Calculated properties

compound & functional & remark & SD of the filled KS defect eigenvalue over sites, q = -1, OH plus trapped electron pair [eV] \\
\hline
interstitial H in amorphous In-Ga-Mg oxide (In:Ga:Mg = 1:1:1) & HSE06 & a learned potential made the glass; not checked against measurements; leaves out levels buried in the valence band; some of its traps are shallow in r2SCAN, and may ionise in a larger cell & 0.47 \\
interstitial H in amorphous In-Sn oxide (In:Sn = 9:1) & r2SCAN & a learned potential made the glass; not checked against measurements; leaves out levels buried in the valence band; some of its traps are shallow in r2SCAN, and may ionise in a larger cell & 0.32 \\